Simulation summary

amorphous indium gallium oxide with an atomic In:Ga ratio of 1:1, O atom (bonded to 2 In and 1 Ga; 3.55 Å from the defect) at interstitial H (charge +1; as a hydroxyl; nearest metals In at 2.6 Å, In at 2.6 Å, In at 3.0 Å, In at 3.4 Å and In at 3.4 Å) | LAK on r²SCAN geometries (remark: such values missed their lab check; a learned potential made the glass; the sign means little, as η is near 1) | ¹⁷O quadrupole coupling C_Q (eQV_zz/h) -2.44 MHz
amorphous gallium zinc oxide with an atomic Ga:Zn ratio of 5:1, O atom (neighbours Ga at 1.86 Å (which has 3 O), Ga at 1.87 Å (4 O), Ga at 2.18 Å (4 O); 2.77 Å from the defect) at an O vacancy with one H 2.4 Å away (charge -1; as H on metal; the missing O was bonded to 2 Ga and 1 Zn; the metals nearest to the vacant site are Ga at 1.5 Å, Zn at 1.7 Å, Ga at 2.1 Å, Ga at 2.6 Å and Ga at 2.9 Å) | LAK on r²SCAN geometries (remark: such values missed their lab check; a learned potential made the glass; metals trap two of the electrons) | ¹⁷O quadrupole coupling C_Q (eQV_zz/h) 5.13 MHz | EFG tensor asymmetry 0.81